[PBEsol] HfNI, sheet, +1% biaxial strain in its plane: mean nearest-neighbour (NN) spacing = 2.432 angstrom, distance between the outermost atomic planes = 6.848 angstrom, minimum first-shell distance around I = 3.048 angstrom, d_max from I to its first coordination shell = 3.708 angstrom
[PBE] SnZrSSe₃, two-dimensional structure: mean nearest-neighbour (NN) spacing = 2.630 angstrom, distance between the outermost atomic planes = 3.256 angstrom, cell length a = 3.776 angstrom, unit-cell edge length b = 6.679 angstrom, Zr-site bond length averaged over the 6 nearest neighbours = 2.699 angstrom
[PBEsol] Al2PAs in P3m1, +2.4% shear strain between [1-100] and [0001]: mean nearest-neighbour (NN) spacing = 2.393 angstrom, minimum first-shell distance around As = 2.427 angstrom, d_max from As to its first coordination shell = 2.463 angstrom
[PBEsol] orthorhombic SnGeN₂ in Ima2, orthorhombic, +3.6% shear, axes [001] and [100]: mean nearest-neighbour (NN) spacing = 1.952 angstrom, minimum first-shell distance around N = 1.831 angstrom, d_max from N to its first coordination shell = 1.909 angstrom
[PBE+D3(BJ)] MoSSe in P63mc, +2.25% biaxial strain in the (0001) plane, other dimensions held: mean nearest-neighbour (NN) spacing = 2.461 angstrom, minimum first-shell distance around Mo = 2.422 angstrom, d_max from Mo to its first coordination shell = 2.540 angstrom
[PBE] rhombohedral NbNaO₃ in R3c, rhombohedral, [0001] axis strained by +1.5%, remaining dimensions unchanged: mean nearest-neighbour (NN) spacing = 2.002 angstrom, minimum first-shell distance around O = 1.887 angstrom, d_max from O to its first coordination shell = 1.887 angstrom
[PBE+D3(BJ)] rhombohedral Zn₂SbBr in R3m, rhombohedral, lattice fixed to that of Zn₂AsBr: mean nearest-neighbour (NN) spacing = 2.501 angstrom, Sb-site bond length averaged over the 4 nearest neighbours = 2.457 angstrom
[PBE] B31 NiSi, ε_biax = +2% in the (001) plane, all other strains zero: mean nearest-neighbour (NN) spacing = 2.312 angstrom, minimum first-shell distance around Si = 2.312 angstrom, d_max from Si to its first coordination shell = 2.739 angstrom